Calculated properties

PBEsol on HSE06 geometries run on baddeleyite-type hafnium dioxide, Sc incorporated on the Hf sublattice next to W incorporated on the Hf sublattice, charge 0, spin 1/2, about C1 symmetry, nucleus: Sc with 7 O at 2.05 to 2.31 Å, part of the defect, 3.26 Å from the atom with the most spin (remark: not checked against measurements) finished: quadrupole coupling eQVzz/h of ⁴⁵Sc = -12.8 MHz
HSE run on wurtzite gallium(III) nitride (space group P63mc, No. 186), Sc incorporated on the Ga sublattice next to an interstitial F atom, charge 0, spin 1/2, about Cs symmetry, nucleus: Sc with 1 F at 1.94 Å and 4 N at 2.04 to 2.46 Å, part of the defect, 3.12 Å from the atom with the most spin (remark: not checked against measurements; this charge is never the stable one) finished: quadrupole coupling eQVzz/h of ⁴⁵Sc = -51.4 MHz, field-gradient asymmetry η = 0.36